Simulation summary

## TiCrZnSe3S in No. 63
r²SCAN+rVV10 results
E_f: -1.09 eV atom⁻¹

## B2O3 in Cmc21
AFQMC on cohesion (with the RPA's size correction) results
atomisation energy per atom calculated with AFQMC: 6.62 eV atom⁻¹
correlation fraction of the cohesive energy (E_coh^corr/E_coh): 28 %
experiment: B2O3 (phase not stated): cohesive energy = 754.43 kcal/mol (single crystal, atomization enthalpy at 298.15 K)

## Ag2OF in No. 52
DFT-r2SCAN results
E_f: -0.66 eV atom⁻¹

## Ca2YP in P4/nmm
DFT-r2SCAN results
cell volume per atom: 33.4 Å³ per atom

## GaLaTe3 in No. 2
r²SCAN+rVV10 results
density: 6.24 g/cc
formation energy ΔEcp relative to the most competing phases: 33 meV/atom
cohesive energy: 4.07 eV atom⁻¹
Fermi-level density of states: 0.05 per eV per atom
experiment: GaLaTe3 (hexagonal): density = 6.41 g/cm³ (X-ray density)

## Al8Cr2Mo in No. 12
DFT-r2SCAN results
compression modulus: 110 GPa

## MnAcN2 in No. 59
DFT-r2SCAN results
maximum local magnetic moment: 3.08 Bohr magnetons
Js: 0.00 T
spin polarization ratio at the Fermi energy (absolute value): 0.00 %
min(E_non-FM) − EFM: -68 meV per magnetic atom

## Sn2SbO6 in No. 2, ISPIN = 1
r²SCAN+rVV10 results
calculated minimum vertical gap between the valence and conduction bands: 1.30 eV